Simulation summary

[GGA-PBEsol] WNb2TaO8 (Cmm2): formation energy = -2.45 eV/atom
[optB86b-vdW] ordered Ta0.25Nb0.75O2 (Pmmm) (remark: doubtful: it includes the strain energy of another functional's geometry): formation energy = -2.67 eV/atom
[PBE+D3] CuAuO4F2 (C2) (remark: doubtful: it includes the strain energy of another functional's geometry): formation energy = -0.46 eV/atom
[LDA] ordered Ge0.5Si0.5O2 (P2_1) (remark: doubtful: it includes the strain energy of another functional's geometry): formation energy = -2.42 eV/atom
[rev-vdW-DF2] PtSnSe4 (P2/m): formation energy = -0.38 eV/atom
[PET-OMAD-S (machine-learned potential)] Hg2AsI (R3m): formation energy = -0.11 eV/atom
[r²SCAN] BiBe2I (P3m1) (remark: doubtful: it includes the strain energy of another functional's geometry): formation energy = 0.18 eV/atom
[LDA] Bi3SbSe6, 2D slab: formation energy = -0.25 eV/atom
[AM05] WAs (I4_1md) (remark: doubtful: it includes the strain energy of another functional's geometry): formation energy = 0.18 eV/atom
[PET-OMAD-S (machine-learned potential)] InSbTe3 (R3m), 2D slab, 1L (remark: doubtful: it includes the strain energy of another functional's geometry): formation energy = -0.16 eV/atom
[r2SCAN+D3(BJ)] BiBr3 (C2/m), 2D slab, 1L: formation energy = -0.98 eV/atom
[GGA-PBEsol] AgYTe2 (P-42_1m): formation energy = -0.91 eV/atom
[LDA] VMo2TiTe8 (Pm): formation energy = -0.33 eV/atom
[r²SCAN] WC-type TaN (remark: doubtful: it includes the strain energy of another functional's geometry): formation energy = -1.35 eV/atom [lab value: TaN (phase not stated): formation enthalpy = -58.2 kcal/mol (298 K)]
[MACE-MPA-0 (machine-learned potential)] BiSrSbO6 (P312): formation energy = -1.81 eV/atom
[GGA-PBE] Nb3TaAl4O16 (Immm) (remark: doubtful: it includes the strain energy of another functional's geometry): formation energy = -2.77 eV/atom